First-principles data

rutile tin dioxide (101), 10.8-Å-thick slab by revPBE+D3(BJ) -> calculated E_g^dir 0.631 eV; vs experiment: bulk SnO2 (P42/mnm): band gap 3.6 eV (bulk)
Te₂Se (100) (No. 5), 7.2-Å-thick slab by PBE+D3 -> calculated E_g^dir 0.915 eV
Bi3SbSe3Te3 (Cm), sheet, 2 layers by HSE06 -> calculated E_g^dir 0.897 eV
OsSnS (No. 31) by PBE0@PBE -> calculated E_g^dir 2.200 eV
ordered Ga₀.₆Al₀.₄P (010) (No. 8), 7.7-Å-thick slab by HSE06@PBE -> calculated E_g^dir 2.341 eV
β-stannous fluoride (001), 16.3-Å-thick slab by HSEsol -> calculated E_g^dir 4.821 eV
SnSi3 (P3m1), (11-20) surface, 6.0 Å film, hydrogen-capped by HSE06 -> calculated E_g^dir 3.059 eV
ordered Hf₀.₅Ti₀.₅O₂ (001) (No. 13), 5.1-Å-thick slab by HSE06 -> calculated E_g^dir 4.458 eV